Simulation summary

* Cd6SeS2Te3 in P31m: SevenNet-0 (machine-learned potential) G<sub>Hill</sub> 9.73 GPa, aggregate Young's modulus Y (VRH) 26.88 GPa, elastic stiffness constant C<sub>11</sub> 49.29 GPa, elastic stiffness constant C<sub>12</sub> 32.23 GPa, elastic stiffness constant C<sub>13</sub> 28.66 GPa, elastic stiffness constant C<sub>33</sub> 60.64 GPa